Calculations on iron on the copper site (Fe_Cu) in CuHg2AlTe4 [Pmn2_1] (in the growth that favours it most) with r2SCAN+rVV10 with HSE06 band edges yield a formation energy E_f of the defect with charge +2 for a Fermi level at the top of the valence band of 0.35 eV, a formation energy E_f of the defect with charge +1 for a Fermi level at the top of the valence band of 0.16 eV, a formation energy E_f of the defect with charge 0 for a Fermi level at the top of the valence band of 0.83 eV and a formation energy E_f of the defect with charge -1 for a Fermi level at the top of the valence band of 2.50 eV.
Calculations on Sb on Bi's site in Ag2BiSbSe4 [Imma] (in the growth that favours it most) with r2SCAN with HSE06 band edges yield a formation energy E_f of the defect with charge +2 for a Fermi level at the top of the valence band of 0.59 eV, a formation energy E_f of the defect with charge +1 for a Fermi level at the top of the valence band of 0.34 eV and a formation energy E_f of the defect with charge 0 for a Fermi level at the top of the valence band of 0.10 eV.
With r2SCAN+rVV10 with HSE06 band edges, we obtain for antisite selenium on the tin sublattice (Se_Sn) in Zn2SnSe4 [I-4] (in the growth that favours it most) a formation energy E_f of the defect with charge +1 for a Fermi level at the top of the valence band of 1.20 eV, a formation energy E_f of the defect with charge 0 for a Fermi level at the top of the valence band of 1.45 eV, a formation energy E_f of the defect with charge -1 for a Fermi level at the top of the valence band of 2.84 eV and a formation energy E_f of the defect with charge -2 for a Fermi level at the top of the valence band of 4.68 eV.
With r2SCAN with HSE06 band edges, we obtain for europium on the strontium site (Eu_Sr) in Li2SrGeS4 [I-42m] (in the growth that favours it most) a formation energy E_f of the defect with charge +2 for a Fermi level at the top of the valence band of -0.01 eV, a formation energy E_f of the defect with charge +1 for a Fermi level at the top of the valence band of -0.79 eV and a formation energy E_f of the defect with charge 0 for a Fermi level at the top of the valence band of -0.03 eV.